First-principles data

Task: estimate the GGA-PBEsol result for a neutral Sn-on-Co antisite in Heusler TiCo2Sn (space group Fm-3m) (32-atom cell).
Answer: density of states within about 0.4 eV of the Fermi level 0.631 states/eV per atom, spin polarisation near the Fermi level -13.65 %, net spin moment of the cell 14.26 μB and largest spin moment on one atom 1.004 μB

Q: What does RPBE give for a neutral vacant tantalum site in ordered Ta0.5Nb0.5C (space group P4/mmm) (32-atom supercell)?
A: The density of states within about 0.4 eV of the Fermi level is 0.323 states/eV per atom.

Q: What does GGA-PBEsol give for a neutral carbon interstitial in FeB-type titanium monosilicide (32-atom supercell)?
A: The density of states within about 0.4 eV of the Fermi level is 0.437 states/eV per atom.

Task: estimate the r²SCAN result for substitutional selenium on the bromine site in Ru2PS2Br (space group P2_1) (site fraction 1/4) (remark: doubtful).
Answer: density of states within about 0.4 eV of the Fermi level 0.262 states/eV per atom

Q: What does r²SCAN give for ordered Cd0.6Zn0.4O (space group R-3m)?
A: The density of states within about 0.4 eV of the Fermi level is 0.009 states/eV per atom.

Q: What does r²SCAN give for Al7Cu (space group C2/m)?
A: The density of states within about 0.4 eV of the Fermi level is 0.351 states/eV per atom.

Q: What does GGA-PBE give for a neutral vacant oxygen site (next to 1 Nb, 1 Ti and 1 W) in Ti2WNbO8 (space group Cmmm) (24-atom supercell)?
A: The density of states within about 0.4 eV of the Fermi level is 0.399 states/eV per atom.

Q: What does GGA-PBEsol give for Ge substituting for Si (site 2 of 4) in TiPt3Si4 (space group Pm) (1 in 16)?
A: The density of states within about 0.4 eV of the Fermi level is 0.498 states/eV per atom.

Q: What does PBE+D3 give for substitutional antimony on the silicon site in CrB-type calcium monosilicide (space group Cmcm) (with 25% antimony) (remark: doubtful: the average over energy may be far from the value at the Fermi level itself, and can even change the other way)?
A: The density of states within about 0.4 eV of the Fermi level is 0.456 states/eV per atom.

Q: What does GGA-PBEsol give for the (11-20) surface of NiAs-type NiTe (space group P63/mmc) (7.9 Å film)?
A: The density of states within about 0.4 eV of the Fermi level is 0.677 states/eV per atom.

Q: What does r²SCAN give for a neutral vacant vanadium site in karelianite (vanadium trioxide) (40-atom supercell)?
A: The density of states within about 0.4 eV of the Fermi level is 0.465 states/eV per atom, the spin polarisation near the Fermi level is 83.07 %, the net spin moment of the cell is 26.98 μB and the largest spin moment on one atom is 1.472 μB.

Task: estimate the SCAN result for substitutional gallium on the silicon site (site 5 of 5) in Si5C3Ge2 (space group Cm) (with 20% gallium).
Answer: density of states within about 0.4 eV of the Fermi level 0.099 states/eV per atom

Task: estimate the GGA-PBE result for substitutional zirconium on the niobium site in C11b niobium disilicide (space group I4/mmm) (site fraction 1/9).
Answer: density of states within about 0.4 eV of the Fermi level 0.365 states/eV per atom

Task: estimate the DFT-LDA result for N substituting for C (site 2 of 3) in Ta2Si3C5 (space group I-4m2) (20% N).
Answer: density of states within about 0.4 eV of the Fermi level 0.487 states/eV per atom

Q: What does r2SCAN+D3(BJ) give for MoW2Nb2S10 (space group Cm)?
A: The density of states within about 0.4 eV of the Fermi level is 0.332 states/eV per atom.

Q: What does GGA-PBE give for HfTiSi4 (space group F222)?
A: The density of states within about 0.4 eV of the Fermi level is 0.332 states/eV per atom.

Q: What does GFN1-xTB (tight binding) give for a neutral vacant oxygen site (site 3 of 3) in Ti3NbO8 (space group Cmmm) (24-atom supercell)?
A: The density of states within about 0.4 eV of the Fermi level is 0.787 states/eV per atom.

Q: What does vdW-DF-C09 give for a neutral copper antisite on the lithium site in Cu2LiP2 (space group I4/mmm) (25-atom supercell)?
A: The density of states within about 0.4 eV of the Fermi level is 0.194 states/eV per atom.

Q: What does GGA-PBEsol give for GaBPAs (space group R3m)?
A: The density of states within about 0.4 eV of the Fermi level is 0.107 states/eV per atom.

Task: estimate the rSCAN result for Se substituting for As (site 2 of 2) in Ga3NAs2 (space group P3m1) (1 in 8).
Answer: density of states within about 0.4 eV of the Fermi level 0.075 states/eV per atom

Task: estimate the GGA-PBE result for rock-salt indium(III) antimonide (remark: doubtful).
Answer: density of states within about 0.4 eV of the Fermi level 0.573 states/eV per atom

Q: What does GGA-PBE give for substitutional zirconium on the hafnium site (site 1 of 3) in NbHf5C2N4 (space group P-3m1) (with 20% zirconium)?
A: The density of states within about 0.4 eV of the Fermi level is 0.304 states/eV per atom.

Task: estimate the PW91 result for ordered W0.75Mo0.25 (space group R-3m) (+1% biaxial strain in the (0001) plane ({111} of the parent cubic lattice)) (remark: doubtful).
Answer: density of states within about 0.4 eV of the Fermi level 0.532 states/eV per atom

Q: What does GGA-PBE give for Cr substituting for Mo in Mo (space group Im-3m) (1 in 32)?
A: The density of states within about 0.4 eV of the Fermi level is 0.672 states/eV per atom.